Computed values

α-cristobalite SiO2(101) with 4.9 single silanols per nm², band of the Hf-Cl stretch of Cl bonded to Hf (one mode per cell) at the reacting site after the step O-HfCl3* + NH3 → O-HfCl2(NH2)* + HCl (earlier: HfCl4 binds at O-H and loses Cl as HCl), 1.6 nm² cell
functional: r2SCAN+rVV10
remark: the product may have lower forms
average length of the stretching bonds: 2.332 Å
longitudinal interatomic force constant (Cartesian IFC) of the bond: 13.6 eV/Å²

Si(100)-(2×1), with one H on each dimer atom, band of the C-H stretch of CH3 bonded to N (one mode per cell) at the reacting site after the step Si-H* + Hf(NEtMe)4 → Si-NEtMe* + HfH(NEtMe)3, 1.2 nm² cell
functional: rev-vdW-DF2
remark: the product may have lower forms
average length of the stretching bonds: 1.105 Å